Q: What does PET-MAD-S 1.6 (machine-learned potential) give for SrAuGa2Sn (Imm2)?
A: The lowest q = 0 optical phonon frequency ν$_{opt}$ (minus sign if imaginary) is 27.99 cm⁻¹.

Q: What does PBEsol give for Y$_2$Mn$_2$ReNiSi$_4$ (#82) (remark: doubtful)?
A: The magnetic moment per atom is 0.3 μ_B/atom.